Computed values

At the r2SCAN meta-GGA level, Ba2Sr3Ca4 [C2/m] shows an atomic volume of 52.2 Å^3/atom. At the r²SCAN+rVV10 level, K2Hg2Te2S [C2/m] shows a Hg–S nearest-neighbor distance of 2.51 angstrom, a Hg–Te nearest-neighbor distance of 2.81 angstrom and a K–S nearest-neighbor distance of 3.11 angstrom. At the r²SCAN+rVV10 level, Ba2NAt [R-3m] shows an average QTAIM charge of Ba of 1.31 e, an average QTAIM charge of N of -1.86 e and an average QTAIM charge of At of -0.76 e. According to HSE06 hybrid DFT, MgNbRuIr [F-43m] has a computed band gap in the presence of spin-orbit coupling of 0.00 eV. At the r2SCAN meta-GGA level, Ba3Pt7B2 [R-3m] shows an interband contribution to ε2 at 0.5 eV of 45, an interband contribution to ε2 at 0.75 eV of 40, an interband contribution to ε2 at 1 eV of 51, an interband contribution to ε2 at 1.25 eV of 29, an interband contribution to ε2 at 1.5 eV of 19 and an interband contribution to ε2 at 2 eV of 15. According to r2SCAN meta-GGA, Mg4CuGa [C2/c] has a ΔEf of -0.09 eV per atom. At the r²SCAN+rVV10 level, Tl3Cu2SnBr9 [P-3m1] shows a ρ × λ (worst axis) of 83.7 ×10⁻¹⁶ Ω m² and a spin polarization of the current of -22 %. At the r²SCAN+U level, Sr2MnScO6 [Fm-3m] shows a DOS(EF) of 0.26 per eV per atom.